Computed values

## intermetallic Tb$_2$Fe$_3$Al (space group P2$_1$)
r2SCAN meta-GGA results
E$_f$: -0.11 eV per atom

## La2Pt8As (space group Amm2)
r2SCAN meta-GGA results
E$_f$: -0.94 eV per atom

## CdCu$_2$SSe$_3$Sn (space group Cm)
r2SCAN meta-GGA results
E$_f$: -0.47 eV per atom

## copper monofluorophosphate (CuPO$_3$F) (space group P$\bar{1}$)
r2SCAN+U+rVV10 results
E$_f$: -2.03 eV per atom

## intermetallic TaMo$_3$ (space group Immm)
r2SCAN meta-GGA results
E$_f$: -0.13 eV per atom

## L-FMg$_2$N
r2SCAN+rVV10 results
E$_f$: -2.06 eV per atom

## molybdenum sesquisulfide (Mo$_2$S$_3$) (space group P2$_1$/m)
r2SCAN meta-GGA results
E$_f$: -0.82 eV per atom
observed: formation enthalpy = -98 kcal/mol (298 K)

## intermetallic ScFe$_4$Ga$_4$Al$_4$ (space group I4/mmm)
r2SCAN meta-GGA results
E$_f$: -0.31 eV per atom

## rhombohedral Bi (space group R-3m)
r2SCAN+rVV10 results
E$_f$: 0.00 eV per atom

## CSi$_3$Zr$_5$ (space group P6$_3$/mcm)
r2SCAN meta-GGA results
E$_f$: -0.93 eV per atom

## BaIn$_2$Sb$_4$ (barium indium antimonide) (space group Pnma)
r2SCAN+rVV10 results
E$_f$: -0.50 eV per atom

## Mg$_2$N$_4$SiSn (space group I$\bar{4}$2m)
r2SCAN meta-GGA results
E$_f$: -0.86 eV per atom

## intermetallic ScTaRu$_2$ (space group Fm$\bar{3}$m)
r2SCAN meta-GGA results
E$_f$: -0.68 eV per atom

## intermetallic Fe$_9$Co$_2$ (space group C2/m)
r2SCAN meta-GGA results
E$_f$: -0.08 eV per atom

## Ba$_3$Al$_2$P$_4$ (barium aluminum phosphide) (space group Pnma)
HSEsol results
E$_f$: -1.13 eV per atom

## Y2ScS3 (space group P-3m1)
r2SCAN+rVV10 results
E$_f$: -2.24 eV per atom

## Rb$_2$Mn$_3$Te$_4$ (rubidium manganese telluride) (space group Ibam)
r2SCAN meta-GGA results
E$_f$: -0.94 eV per atom

## Ag2TeO3 (space group P21/c)
HSEsol results
E$_f$: -0.56 eV per atom

## 1T-germanium disulfide (space group P$\bar{3}$m1)
r2SCAN+rVV10 results
E$_f$: -0.29 eV per atom
observed: GeS2 (phase not stated): formation enthalpy = -125.4 kJ/mol (298 K)

## FeAlSi (iron aluminum silicide) (space group P4mm)
r2SCAN meta-GGA results
E$_f$: -0.17 eV per atom

## intermetallic BaIn$_2$ (space group Imma)
r2SCAN meta-GGA results
E$_f$: -0.66 eV per atom

## intermetallic ZrIn (space group P4/mmm)
r2SCAN+rVV10 results
E$_f$: -0.45 eV per atom

## ordered Ga$_{0.2}$Al$_{0.8}$Sb (space group R3m)
r2SCAN+rVV10 results
E$_f$: -0.23 eV per atom

## Cu$_3$SnP$_7$ (copper tin phosphide) (space group P2$_1$/m)
r2SCAN meta-GGA results
E$_f$: -0.15 eV per atom

## Ho$_3$Cu$_3$Sb$_4$ (holmium copper antimonide) (space group I$\bar{4}$3d)
r2SCAN meta-GGA results
E$_f$: -0.82 eV per atom

## Cu$_3$S$_2$TaTe$_2$ (space group Cmm2)
r2SCAN+rVV10 results
E$_f$: -0.49 eV per atom

## InAsSe3 (space group Cmc21)
r2SCAN+rVV10 results
E$_f$: -0.40 eV per atom

## La$_3$SbSe$_2$ (space group Immm)
r2SCAN meta-GGA results
E$_f$: -2.01 eV per atom

## Cu$_3$Ir$_4$O$_{12}$ (copper iridium oxide) (space group Im$\bar{3}$)
r2SCAN meta-GGA results
E$_f$: -0.79 eV per atom

## CuGaGeS$_4$ (space group I$\bar{4}$)
r2SCAN meta-GGA results
E$_f$: -0.56 eV per atom

## potassium tetratitanate (K$_2$Ti$_4$O$_9$) (space group C2/m)
r2SCAN meta-GGA results
E$_f$: -3.12 eV per atom

## BaOTeZn (space group P3m1)
r2SCAN meta-GGA results
E$_f$: -1.83 eV per atom